crystal  symmetry  case  method  result
cubic Hf2MoFe  Fm-3m, No. 225  -  DFT-LDA  density of states within about 0.2 eV of the Fermi energy 1.115 states/eV per atom
tetragonal BaMgZrSe4  P4/nbm, No. 125  +1.6% (001) biaxial strain  r²SCAN  low-frequency dielectric constant 8.0
AgAuTe2  P3m1  -  HSE  density of states within about 0.2 eV of the Fermi energy 0.578 states/eV per atom; Fermi-surface average of v_F 6.088 10⁵ m/s
cubic ScCu4In  F-43m, No. 216  -  GGA-PBEsol  volume per atom 14.1 Å3/atom
orthorhombic Sn3HgSeTe3  Amm2, No. 38  -  mBEEF  ΔE_f -0.22 eV atom⁻¹
tetragonal ZrGaIn2  I4/mmm, No. 139  -  PET-OMAD-S (machine-learned potential)  compression modulus 90 GPa
orthorhombic Cu2SiS3  Cmc21, No. 36  uniaxially strained by -1% along [100]  r2SCAN+rVV10  volume per atom 17.2 Å3/atom
Cd3Pt4Li  I4/mmm  -  r²SCAN  ΔE_f -0.44 eV atom⁻¹